Relaxed structures from a DFT study of Ni on Zn's site in ZnTe (F-43m)

They can include metastable forms and reference structures, such as a clean host or a free molecule. Learned potentials proposed many of the starting structures, and made any amorphous part.

A periodic cell (NiTe128Zn127, net moment 2 μB), relaxed in HSE06:
256
Lattice="-12.2927 12.2927 12.2927 12.2927 -12.2927 12.2927 12.2927 12.2927 -12.2927" pbc="T T T"
Te 13.752 10.784 -10.784
Te 10.783 13.753 -10.783
Zn 12.278 9.22 -9.22
Zn 9.218 12.278 -9.219
Te 7.681 7.681 -7.681
Te 13.826 7.688 -7.688
Te 10.75 10.75 -7.673
Te 7.687 13.826 -7.687
Zn 6.146 6.146 -6.146
Zn 12.293 6.149 -6.148
Zn 9.215 9.215 -6.139
Zn 6.148 12.293 -6.148
Zn 12.291 12.291 -6.145
Te 7.687 4.612 -4.612
Te 13.83 4.611 -4.611
Te 4.612 7.687 -4.612
Te 10.758 7.682 -4.607
Te 7.682 10.758 -4.607
Te 4.61 13.83 -4.611
Zn 6.153 3.076 -3.076
Zn 12.293 3.074 -3.074
Zn 18.441 3.072 -3.072
Zn 9.222 6.146 -3.071
Zn 15.367 6.147 -3.074
Zn 3.075 6.153 -3.076
Zn 6.146 9.222 -3.071
Zn 12.294 9.22 -3.072
Zn 3.074 12.293 -3.074
Zn 9.22 12.294 -3.072
Zn 6.146 15.367 -3.074
Zn 3.071 18.442 -3.072
Te 1.574 1.573 -1.574
Te 7.684 1.537 -1.537
Te 13.829 1.538 -1.538
Te 19.977 1.534 -1.534
Te 4.624 4.624 -1.543
Te 10.757 4.609 -1.535
Te 16.904 4.609 -1.537
Te 1.537 7.684 -1.537
Te 7.688 7.688 -1.537
Te 13.83 7.682 -1.536
Te 4.609 10.757 -1.535
Te 10.758 10.758 -1.536
Te 1.537 13.829 -1.537
Te 7.682 13.831 -1.536
Te 4.608 16.904 -1.537
Te 1.533 19.977 -1.534
Ni 0.059 0.061 -0.06
Zn 6.145 0.002 -0.002
Zn 12.291 0.002 -0.002
Zn 18.438 -0.002 0.002
Zn 21.537 3.042 0.006
Zn 3.094 3.094 -0.005
Zn 9.219 3.074 0.002
Zn 15.365 3.074 0
Zn 0.002 6.144 -0.002
Zn 12.293 6.147 0.001
Zn 6.154 6.155 0.002
Zn 3.073 9.219 0.002
Zn 9.223 9.223 0.002
Zn 0.001 12.291 -0.002
Zn 6.146 12.293 0.001
Zn 3.073 15.366 0
Zn -0.002 18.438 0.001
Zn 3.042 21.538 0.006
Te 7.681 -1.535 1.535
Te 13.829 -1.534 1.534
Te 19.965 -1.543 1.542
Te 4.604 1.535 1.533
Te 10.756 1.538 1.539
Te 16.902 1.537 1.537
Te 1.535 4.603 1.533
Te 7.683 4.61 1.539
Te 13.829 4.61 1.538
Te -1.535 7.681 1.535
Te 4.61 7.683 1.539
Te 10.756 7.683 1.538
Te 1.538 10.756 1.538
Te 7.683 10.756 1.538
Te -1.535 13.829 1.534
Te 4.61 13.829 1.538
Te 1.537 16.902 1.536
Te -1.543 19.966 1.542
Zn 3.042 -0.006 3.048
Zn -0.006 3.042 3.048
Zn 6.14 -3.07 3.07
Zn 12.291 -3.07 3.07
Zn 18.431 -3.078 3.078
Zn 9.218 0 3.073
Zn 15.364 0.002 3.073
Zn 6.142 3.071 3.072
Zn 12.291 3.077 3.077
Zn 18.443 3.072 3.071
Zn -3.071 6.14 3.07
Zn 3.07 6.142 3.072
Zn 9.22 6.147 3.076
Zn 15.367 6.146 3.074
Zn 0 9.218 3.073
Zn 6.147 9.22 3.076
Zn 12.293 9.22 3.074
Zn -3.07 12.291 3.07
Zn 3.077 12.291 3.077
Zn 9.22 12.293 3.074
Zn 0.001 15.365 3.073
Zn 6.146 15.367 3.074
Zn -3.078 18.432 3.078
Zn 3.071 18.444 3.071
Te 7.678 -4.607 4.607
Te 13.829 -4.605 4.605
Te 4.593 -1.531 4.593
Te 10.754 -1.536 4.61
Te 16.9 -1.535 4.611
Te 1.533 1.534 4.608
Te 7.681 1.537 4.609
Te 13.828 1.538 4.611
Te -1.532 4.593 4.593
Te 4.609 4.609 4.61
Te 10.757 4.616 4.617
Te 16.905 4.608 4.608
Te -4.607 7.678 4.607
Te 1.537 7.681 4.609
Te 7.685 7.686 4.614
Te 13.83 7.684 4.611
Te -1.536 10.755 4.609
Te 4.615 10.757 4.617
Te 10.757 10.758 4.611
Te -4.605 13.83 4.605
Te 1.538 13.828 4.611
Te 7.684 13.83 4.611
Te -1.535 16.9 4.611
Te 4.608 16.906 4.608
Zn 6.146 -6.146 6.146
Zn 12.291 -6.138 6.138
Zn 3.071 -3.071 6.142
Zn 9.216 -3.073 6.146
Zn 15.364 -3.071 6.146
Zn 6.136 0 6.136
Zn 12.291 0 6.146
Zn -3.071 3.071 6.142
Zn 3.071 3.072 6.144
Zn 9.218 3.075 6.147
Zn 15.366 3.075 6.146
Zn -6.146 6.146 6.146
Zn -0.001 6.136 6.136
Zn 6.147 6.147 6.146
Zn -3.073 9.216 6.146
Zn 3.074 9.218 6.147
Zn -6.138 12.291 6.138
Zn 0 12.292 6.146
Zn -3.071 15.364 6.146
Zn 3.074 15.367 6.146
Zn 12.292 6.157 6.157
Zn 9.222 9.223 6.152
Zn 6.156 12.292 6.157
Te 7.683 -7.683 7.683
Te 13.836 -7.669 7.669
Te 4.608 -4.608 7.68
Te 10.753 -4.61 7.683
Te 1.537 -1.536 7.683
Te 7.676 -1.535 7.677
Te 13.828 -1.536 7.684
Te -1.537 1.537 7.683
Te 4.609 1.537 7.681
Te 10.755 1.537 7.682
Te -4.608 4.608 7.68
Te 1.536 4.609 7.681
Te 7.684 4.613 7.684
Te 13.829 4.611 7.684
Te -7.683 7.683 7.683
Te -1.536 7.676 7.677
Te 4.613 7.685 7.684
Te 10.761 7.7 7.699
Te -4.61 10.754 7.683
Te 1.536 10.755 7.682
Te 7.699 10.762 7.699
Te -7.668 13.836 7.668
Te -1.536 13.828 7.683
Te 4.611 13.829 7.684
Zn 12.297 -9.199 9.199
Zn 9.221 -6.15 9.222
Zn 6.146 -3.074 9.218
Zn 12.291 -3.074 9.219
Zn 3.073 0 9.22
Zn 9.216 -0.001 9.216
Zn 0 3.074 9.22
Zn 6.147 3.074 9.218
Zn 12.292 3.073 9.219
Zn -3.075 6.146 9.218
Zn 3.074 6.147 9.218
Zn 9.222 6.151 9.221
Zn -6.15 9.221 9.222
Zn -0.001 9.216 9.216
Zn 6.15 9.222 9.221
Zn -9.198 12.297 9.198
Zn -3.073 12.291 9.219
Zn 3.072 12.293 9.219
Zn 12.287 9.245 9.25
Zn 9.245 12.287 9.25
Te 10.759 -7.689 10.758
Te 7.684 -4.611 10.755
Te 4.61 -1.538 10.756
Te 10.754 -1.536 10.755
Te 1.537 1.538 10.756
Te 7.682 1.536 10.755
Te -1.538 4.61 10.756
Te 4.611 4.611 10.755
Te 10.756 4.609 10.755
Te -4.611 7.684 10.755
Te 1.535 7.682 10.755
Te 7.687 7.688 10.759
Te -7.689 10.759 10.757
Te -1.536 10.754 10.754
Te 4.609 10.756 10.755
Te 10.784 10.784 10.833
Zn 6.156 -6.156 12.293
Zn 3.077 -3.077 12.294
Zn 9.22 -3.075 12.292
Zn 0.001 0.002 12.294
Zn 6.147 -0.001 12.292
Zn -3.077 3.077 12.294
Zn 3.074 3.074 12.292
Zn 9.22 3.072 12.291
Zn -0.001 6.147 12.292
Zn 6.148 6.148 12.292
Zn -6.157 6.156 12.293
Zn -3.074 9.22 12.292
Zn 3.072 9.22 12.291
Zn 9.219 9.22 12.307
Te 7.699 -7.699 13.824
Te 4.616 -4.617 13.828
Te 1.538 -1.538 13.829
Te 7.683 -1.538 13.829
Te -1.539 1.538 13.829
Te 4.609 1.535 13.829
Te -4.617 4.616 13.828
Te 1.535 4.609 13.829
Te 7.682 4.607 13.827
Te -7.7 7.7 13.824
Te -1.538 7.683 13.829
Te 4.607 7.682 13.827
Zn 6.147 -3.076 15.366
Zn 3.074 -0.002 15.366
Zn -0.002 3.074 15.366
Zn 6.146 3.072 15.363
Zn -3.076 6.147 15.366
Zn 3.071 6.146 15.363
Te 4.61 -1.539 16.903
Te 1.537 1.537 16.901
Te -1.539 4.61 16.903
Te 4.612 4.612 16.898
Zn 3.071 -3.072 18.443
Zn 0.002 0.002 18.441
Zn -3.072 3.071 18.443
Zn 3.075 3.076 18.433
Te 1.535 -1.533 19.981
Te -1.533 1.535 19.982

A periodic cell (NiTe128Zn127, charge -1, net moment 1 μB), relaxed in HSE06:
256
Lattice="-12.2927 12.2927 12.2927 12.2927 -12.2927 12.2927 12.2927 12.2927 -12.2927" pbc="T T T"
Zn 12.328 9.267 -9.267
Zn 9.238 12.329 -9.239
Te 7.687 7.686 -7.686
Te 13.824 7.694 -7.694
Te 10.756 10.758 -7.695
Te 7.676 13.831 -7.675
Zn 6.152 6.151 -6.151
Zn 12.299 6.156 -6.156
Zn 9.231 9.23 -6.159
Zn 6.145 12.298 -6.145
Te 7.687 4.613 -4.613
Te 13.83 4.613 -4.612
Te 4.612 7.685 -4.612
Te 10.758 7.685 -4.613
Te 7.685 10.757 -4.612
Te 4.606 13.83 -4.605
Zn 6.144 3.077 -3.077
Zn 12.295 3.075 -3.075
Zn 18.459 3.059 -3.059
Zn 3.077 6.141 -3.076
Zn 9.223 6.149 -3.077
Zn 15.371 6.143 -3.073
Zn 6.149 9.221 -3.076
Zn 12.296 9.221 -3.078
Zn 3.071 12.293 -3.07
Zn 9.221 12.295 -3.077
Zn 6.143 15.37 -3.069
Zn 3.063 18.452 -3.061
Te 1.531 1.5 -1.501
Te 7.679 1.537 -1.536
Te 13.832 1.537 -1.537
Te 19.997 1.53 -1.53
Te 4.617 4.616 -1.538
Te 10.757 4.61 -1.537
Te 16.908 4.606 -1.537
Te 1.536 7.677 -1.536
Te 7.687 7.686 -1.537
Te 13.831 7.682 -1.537
Te 4.609 10.755 -1.536
Te 10.758 10.757 -1.538
Te 1.535 13.831 -1.534
Te 7.683 13.83 -1.536
Te 4.607 16.906 -1.534
Te 1.534 19.988 -1.536
Zn 6.126 0.001 -0.001
Zn 12.294 0 0
Zn 18.46 -0.001 0.001
Zn 3.053 3.053 -0.036
Zn 9.215 3.072 -0.002
Zn 15.372 3.072 0.002
Zn 0 6.125 0.001
Zn 6.147 6.147 -0.005
Zn 12.294 6.146 0
Zn 3.071 9.213 -0.002
Zn 9.222 9.222 0
Zn -0.001 12.292 0
Zn 6.146 12.292 0.001
Zn 3.071 15.371 0.004
Te 1.467 -1.466 1.467
Te 7.677 -1.536 1.536
Te 13.831 -1.536 1.536
Te 19.989 -1.536 1.536
Te -1.501 1.5 1.532
Te 4.598 1.536 1.535
Te 10.755 1.535 1.536
Te 16.908 1.536 1.536
Te 1.535 4.596 1.536
Te 7.681 4.608 1.536
Te 13.831 4.609 1.537
Te -1.536 7.677 1.536
Te 4.608 7.68 1.537
Te 10.757 7.683 1.538
Te 1.536 10.754 1.536
Te 7.683 10.756 1.538
Te -1.535 13.831 1.536
Te 4.61 13.83 1.538
Te 1.536 16.909 1.536
Te -1.537 19.988 1.534
Zn 3.026 -0.036 3.026
Zn 6.136 -3.074 3.074
Zn 12.294 -3.073 3.073
Zn 18.452 -3.063 3.063
Zn 9.214 -0.004 3.071
Zn 15.372 0.002 3.072
Zn -0.037 3.053 3.054
Zn 6.134 3.061 3.063
Zn 12.293 3.071 3.071
Zn 18.443 3.076 3.077
Zn -3.076 6.142 3.077
Zn 3.062 6.132 3.063
Zn 9.216 6.143 3.071
Zn 15.364 6.149 3.077
Zn -0.002 9.213 3.072
Zn 6.143 9.216 3.072
Zn 12.291 9.221 3.079
Zn -3.071 12.293 3.071
Zn 3.073 12.291 3.073
Zn 9.221 12.291 3.08
Zn 0.004 15.371 3.072
Zn 6.149 15.365 3.079
Zn 3.074 18.45 3.074
Zn -3.062 18.452 3.063
Te 7.681 -4.61 4.61
Te 13.829 -4.61 4.61
Te 4.598 -1.532 4.599
Te 10.755 -1.538 4.61
Te 16.905 -1.536 4.609
Te 1.534 1.536 4.598
Te 7.68 1.534 4.607
Te 13.83 1.536 4.61
Te -1.539 4.616 4.617
Te 4.606 4.606 4.607
Te 10.755 4.605 4.606
Te 16.9 4.612 4.613
Te -4.612 7.685 4.613
Te 1.536 7.68 4.609
Te 7.68 7.68 4.607
Te 13.829 7.684 4.613
Te -1.536 10.755 4.61
Te 4.609 10.756 4.61
Te 10.756 10.757 4.616
Te -4.605 13.83 4.606
Te 1.538 13.83 4.61
Te 7.686 13.83 4.615
Te -1.534 16.906 4.608
Te 4.61 16.904 4.61
Zn 3.074 -3.074 6.136
Zn 9.22 -3.079 6.149
Zn 15.369 -3.072 6.144
Zn -0.002 0.001 6.126
Zn 6.137 -0.007 6.137
Zn 12.293 -0.001 6.146
Zn -3.078 3.077 6.144
Zn 3.063 3.061 6.134
Zn 9.216 3.069 6.143
Zn -0.005 6.147 6.148
Zn 6.141 6.141 6.141
Zn 12.288 6.145 6.146
Zn -3.076 9.221 6.15
Zn 3.071 9.216 6.144
Zn -6.145 12.298 6.146
Zn 0.001 12.293 6.146
Zn -3.069 15.37 6.143
Zn 3.078 15.366 6.149
Zn 6.151 -6.152 6.152
Zn 12.298 -6.152 6.152
Zn 15.364 3.076 6.15
Zn -6.152 6.151 6.152
Zn 9.216 9.215 6.151
Zn 6.151 12.287 6.151
Te 7.687 -7.688 7.688
Te 13.83 -7.685 7.685
Te 4.61 -4.61 7.681
Te 10.755 -4.615 7.686
Te 1.536 -1.536 7.677
Te 7.68 -1.537 7.68
Te 13.829 -1.538 7.684
Te -1.537 1.536 7.679
Te 4.607 1.534 7.68
Te 10.756 1.536 7.683
Te -4.613 4.613 7.687
Te 1.536 4.607 7.681
Te 7.68 4.605 7.68
Te 13.829 4.612 7.685
Te -7.686 7.686 7.687
Te -1.538 7.686 7.688
Te 4.607 7.68 7.681
Te 10.754 7.676 7.677
Te -4.612 10.757 7.685
Te 1.538 10.756 7.684
Te 7.684 10.755 7.684
Te -7.676 13.831 7.677
Te -1.536 13.83 7.683
Te 4.615 13.83 7.686
Zn 9.234 -6.166 9.234
Zn 6.149 -3.079 9.22
Zn 12.294 -3.08 9.221
Zn 3.071 -0.004 9.214
Zn 9.218 -0.003 9.218
Zn -0.003 3.071 9.215
Zn 6.143 3.069 9.216
Zn 12.29 3.078 9.221
Zn -3.077 6.149 9.224
Zn 3.071 6.143 9.216
Zn 9.215 6.149 9.215
Zn -6.159 9.23 9.231
Zn 0 9.221 9.222
Zn 6.151 9.215 9.216
Zn 12.256 9.239 9.239
Zn -9.239 12.329 9.239
Zn -3.078 12.295 9.221
Zn 3.079 12.291 9.221
Zn 12.343 -9.256 9.256
Zn 9.255 12.242 9.256
Te 10.762 -7.705 10.762
Te 7.686 -4.615 10.756
Te 4.61 -1.538 10.755
Te 10.755 -1.539 10.756
Te 1.535 1.535 10.755
Te 7.683 1.536 10.756
Te -1.537 4.61 10.757
Te 4.606 4.605 10.755
Te 10.756 4.614 10.756
Te -4.613 7.685 10.759
Te 1.538 7.683 10.757
Te 7.676 7.675 10.754
Te -7.695 10.758 10.756
Te -1.538 10.757 10.758
Te 4.615 10.757 10.757
Te 10.791 10.762 10.791
Ni 12.238 -12.238 12.238
Zn 9.256 -9.256 12.343
Zn 6.151 -6.151 12.298
Zn 3.073 -3.073 12.294
Zn 9.221 -3.08 12.295
Zn -0.001 0.001 12.294
Zn 6.146 -0.001 12.293
Zn -3.075 3.075 12.295
Zn 3.071 3.07 12.292
Zn 9.221 3.078 12.29
Zn 0 6.146 12.294
Zn 6.146 6.145 12.288
Zn -6.157 6.156 12.3
Zn 12.291 6.166 12.292
Zn -3.078 9.221 12.297
Zn 3.079 9.221 12.291
Zn 9.239 9.239 12.256
Zn -9.267 9.267 12.329
Te 7.684 -7.685 13.831
Te 4.61 -4.61 13.83
Te 1.536 -1.536 13.831
Te 7.684 -1.538 13.829
Te -1.537 1.537 13.832
Te 4.61 1.536 13.83
Te -4.613 4.612 13.83
Te 1.536 4.609 13.831
Te 7.685 4.612 13.829
Te -7.695 7.694 13.824
Te -1.538 7.682 13.831
Te 4.613 7.684 13.829
Zn 6.143 -3.072 15.37
Zn 3.072 0.002 15.372
Zn 0.002 3.072 15.373
Zn 6.15 3.076 15.364
Zn -3.073 6.143 15.371
Zn 3.077 6.149 15.364
Te 4.608 -1.536 16.906
Te 1.536 1.536 16.908
Te -1.537 4.606 16.908
Te 4.612 4.612 16.9
Zn 3.077 3.076 18.444
Zn 3.062 -3.062 18.453
Zn 0.001 -0.001 18.46
Zn -3.059 3.059 18.459
Te 1.535 -1.536 19.989
Te -1.531 1.53 19.997

A periodic cell (NiTe128Zn127, net moment 2 μB), relaxed in DD-r2SCAN (12.7% exact exchange):
256
Lattice="-12.2225 12.2225 12.2225 12.2225 -12.2225 12.2225 12.2225 12.2225 -12.2225" pbc="T T T"
Te 13.675 10.721 -10.721
Te 10.72 13.676 -10.72
Zn 12.209 9.167 -9.166
Zn 9.165 12.209 -9.166
Te 7.637 7.637 -7.637
Te 13.746 7.643 -7.643
Te 10.688 10.689 -7.629
Te 7.642 13.747 -7.642
Zn 6.11 6.111 -6.11
Zn 12.222 6.113 -6.113
Zn 9.162 9.162 -6.104
Zn 6.112 12.223 -6.112
Zn 12.22 12.221 -6.11
Te 7.643 4.585 -4.585
Te 13.75 4.584 -4.584
Te 4.585 7.643 -4.585
Te 10.696 7.638 -4.581
Te 7.637 10.697 -4.581
Te 4.583 13.751 -4.584
Zn 6.117 3.058 -3.058
Zn 12.222 3.056 -3.056
Zn 18.335 3.054 -3.054
Zn 3.057 6.117 -3.058
Zn 9.168 6.111 -3.054
Zn 15.278 6.111 -3.056
Zn 6.11 9.169 -3.054
Zn 12.223 9.167 -3.054
Zn 3.056 12.222 -3.056
Zn 9.166 12.224 -3.054
Zn 6.111 15.279 -3.055
Zn 3.053 18.336 -3.053
Te 1.565 1.565 -1.565
Te 7.639 1.528 -1.527
Te 13.749 1.528 -1.528
Te 19.862 1.525 -1.524
Te 4.597 4.598 -1.534
Te 10.694 4.582 -1.526
Te 16.806 4.582 -1.527
Te 1.527 7.639 -1.527
Te 7.643 7.644 -1.528
Te 13.75 7.638 -1.526
Te 4.582 10.695 -1.526
Te 10.696 10.697 -1.527
Te 1.528 13.75 -1.528
Te 7.637 13.751 -1.526
Te 4.581 16.807 -1.527
Te 1.524 19.863 -1.524
Ni 0.062 0.064 -0.062
Zn 6.109 0.001 -0.001
Zn 12.22 0.001 -0.001
Zn 18.332 -0.002 0.002
Zn 21.413 3.025 0.007
Zn 3.077 3.077 -0.003
Zn 9.166 3.056 0.002
Zn 15.277 3.056 0.001
Zn 0.001 6.109 -0.001
Zn 6.119 6.12 0.003
Zn 12.222 6.111 0.002
Zn 3.055 9.166 0.002
Zn 9.169 9.17 0.002
Zn 0.001 12.221 -0.001
Zn 6.111 12.222 0.002
Zn 3.055 15.277 0.001
Zn -0.003 18.333 0.002
Zn 3.024 21.414 0.007
Te 7.637 -1.527 1.527
Te 13.749 -1.526 1.526
Te 19.851 -1.534 1.534
Te 4.577 1.526 1.525
Te 10.694 1.529 1.53
Te 16.805 1.528 1.528
Te 1.525 4.577 1.525
Te 7.638 4.583 1.531
Te 13.749 4.584 1.53
Te -1.527 7.637 1.527
Te 4.583 7.638 1.531
Te 10.694 7.639 1.53
Te 1.528 10.695 1.53
Te 7.638 10.695 1.53
Te -1.526 13.75 1.526
Te 4.583 13.75 1.53
Te 1.527 16.805 1.528
Te -1.535 19.852 1.534
Zn 3.024 -0.007 3.031
Zn -0.007 3.025 3.031
Zn 6.105 -3.053 3.054
Zn 12.22 -3.052 3.053
Zn 18.326 -3.06 3.06
Zn 9.165 0 3.056
Zn 15.276 0.001 3.056
Zn 6.107 3.053 3.055
Zn 12.22 3.059 3.06
Zn 18.337 3.054 3.054
Zn -3.054 6.105 3.053
Zn 3.052 6.107 3.055
Zn 9.166 6.112 3.059
Zn 15.278 6.11 3.057
Zn -0.001 9.165 3.056
Zn 6.111 9.167 3.059
Zn 12.222 9.167 3.057
Zn -3.053 12.221 3.053
Zn 3.058 12.221 3.06
Zn 9.166 12.223 3.057
Zn 0.001 15.277 3.056
Zn 6.11 15.279 3.057
Zn -3.061 18.327 3.06
Zn 3.053 18.338 3.054
Te 7.634 -4.581 4.582
Te 13.75 -4.578 4.579
Te 4.566 -1.523 4.568
Te 10.692 -1.528 4.584
Te 16.803 -1.526 4.585
Te 1.524 1.525 4.583
Te 7.636 1.528 4.583
Te 13.748 1.529 4.585
Te -1.524 4.567 4.568
Te 4.582 4.583 4.584
Te 10.695 4.589 4.591
Te 16.808 4.582 4.582
Te -4.582 7.634 4.581
Te 1.528 7.637 4.583
Te 7.641 7.641 4.588
Te 13.75 7.64 4.585
Te -1.529 10.693 4.584
Te 4.588 10.695 4.591
Te 10.695 10.696 4.585
Te 1.528 13.749 4.585
Te -4.579 13.75 4.579
Te 7.639 13.751 4.586
Te -1.527 16.803 4.585
Te 4.581 16.808 4.583
Zn 6.11 -6.111 6.112
Zn 12.22 -6.103 6.103
Zn 3.053 -3.054 6.108
Zn 9.163 -3.056 6.111
Zn 15.276 -3.054 6.112
Zn 6.1 -0.001 6.102
Zn 12.22 0 6.112
Zn -3.055 3.054 6.108
Zn 3.053 3.054 6.11
Zn 9.165 3.057 6.112
Zn 15.278 3.057 6.112
Zn -6.112 6.111 6.111
Zn -0.001 6.101 6.102
Zn 6.111 6.111 6.112
Zn 12.221 6.121 6.122
Zn -3.056 9.163 6.111
Zn 3.056 9.165 6.112
Zn 9.169 9.169 6.117
Zn 15.275 9.168 6.115
Zn -6.103 12.22 6.103
Zn -0.001 12.221 6.111
Zn 6.12 12.222 6.122
Zn -3.054 15.276 6.112
Zn 3.056 15.278 6.111
Zn 9.167 15.275 6.116
Te 7.638 -7.64 7.64
Te 13.756 -7.625 7.625
Te 4.581 -4.582 7.637
Te 10.691 -4.584 7.639
Te 1.527 -1.528 7.64
Te 7.631 -1.527 7.634
Te 13.748 -1.528 7.64
Te -1.529 1.528 7.64
Te 4.581 1.528 7.638
Te 10.692 1.527 7.639
Te -4.583 4.582 7.637
Te 1.527 4.582 7.638
Te 7.64 4.586 7.641
Te 13.749 4.585 7.641
Te -7.641 7.639 7.64
Te -1.528 7.632 7.634
Te 4.585 7.64 7.641
Te -4.585 10.692 7.639
Te 1.527 10.693 7.639
Te -1.528 13.748 7.64
Te 4.584 13.75 7.641
Te -7.625 13.757 7.625
Te 10.699 7.655 7.656
Te 7.654 10.699 7.656
Zn 12.225 -9.146 9.146
Zn -9.146 12.225 9.145
Zn 9.167 -6.116 9.17
Zn 6.11 -3.057 9.166
Zn 12.22 -3.056 9.167
Zn 3.055 0 9.168
Zn 9.162 -0.002 9.164
Zn -0.001 3.056 9.168
Zn 6.111 3.056 9.166
Zn 12.221 3.055 9.167
Zn -3.058 6.111 9.166
Zn 3.055 6.111 9.166
Zn 9.168 6.115 9.169
Zn -6.116 9.168 9.17
Zn -0.002 9.163 9.164
Zn 6.114 9.169 9.169
Zn 12.215 9.192 9.198
Zn -3.057 12.221 9.167
Zn 3.054 12.222 9.167
Zn 9.191 12.216 9.198
Te 10.697 -7.646 10.697
Te 7.639 -4.585 10.695
Te 4.583 -1.53 10.695
Te 10.692 -1.528 10.694
Te 1.528 1.529 10.695
Te 7.637 1.527 10.694
Te -1.53 4.584 10.695
Te 4.584 4.584 10.695
Te 10.694 4.583 10.695
Te -4.586 7.64 10.695
Te 1.526 7.638 10.694
Te 7.642 7.643 10.698
Te -7.646 10.697 10.697
Te -1.529 10.693 10.694
Te 4.582 10.695 10.695
Te 10.721 10.721 10.77
Zn 6.12 -6.122 12.223
Zn 3.058 -3.06 12.224
Zn 9.166 -3.057 12.223
Zn 0.001 0.001 12.224
Zn 6.111 -0.001 12.223
Zn -3.06 3.059 12.224
Zn 3.056 3.056 12.223
Zn 9.166 3.054 12.221
Zn -6.122 6.121 12.224
Zn -0.002 6.111 12.223
Zn 6.112 6.113 12.222
Zn -3.058 9.167 12.223
Zn 3.053 9.167 12.221
Zn 9.166 9.167 12.236
Te 7.654 -7.655 13.746
Te 4.588 -4.591 13.75
Te -4.591 4.589 13.75
Te 7.637 4.581 13.749
Te 4.58 7.638 13.749
Te -7.656 7.655 13.746
Te 1.528 -1.53 13.751
Te 7.638 -1.53 13.751
Te -1.531 1.529 13.751
Te 4.582 1.526 13.75
Te 1.525 4.583 13.75
Te -1.53 7.639 13.751
Zn 6.111 -3.059 15.278
Zn 3.055 -0.002 15.279
Zn -0.003 3.056 15.279
Zn 6.111 3.054 15.276
Zn -3.06 6.112 15.279
Zn 3.053 6.111 15.276
Te 4.583 -1.531 16.807
Te 1.527 1.528 16.806
Te -1.531 4.583 16.807
Te 4.585 4.585 16.802
Zn 0.001 0.001 18.336
Zn 3.057 3.058 18.328
Te 1.525 -1.525 19.868
Te -1.526 1.526 19.868
